DFT (r2SCAN) predicts that an In atom (neighbours O at 2.08, 2.09, 2.13, 2.15 and 2.15 Å; nearest metal Zn at 2.88 Å; 4.83 Å from the defect) at an O vacancy (charge +1; the missing O was bonded to 1 In and 2 Zn; nearest metals Zn at 1.6 Å, Zn at 1.7 Å, Zn at 2.7 Å, In at 3.0 Å and In at 3.1 Å) in amorphous In-Ga-Zn oxide (In:Ga:Zn = 1:1:4) (remark: a learned potential made the glass; it may ionize in a larger cell; this form is never the stable one in HSE06) has a net s spin on the atom (in its PAW sphere) of 0.002 electrons, a net p spin on the atom (in its PAW sphere) of 0.001 electrons and a net d spin on the atom (in its PAW sphere) of 0.000 electrons. LAK on r2SCAN geometries gives an O atom (neighbours Ga at 1.87 Å (which has 4 O), Ga at 1.91 Å (5 O), Ga at 1.92 Å (5 O); 2.34 Å from the defect) at interstitial H (charge 0; as H on metal; nearest metals Zn at 1.7 Å, Zn at 2.6 Å, Ga at 2.9 Å, Ga at 3.2 Å and Zn at 3.3 Å) in amorphous 1:2:1 indium-gallium-zinc oxide (remark: a learned potential made the glass; the structure isn't a minimum in HSE06; this form is never the stable one in HSE06) a net s spin on the atom (in its PAW sphere) of 0.004 electrons and a net p spin on the atom (in its PAW sphere) of 0.049 electrons.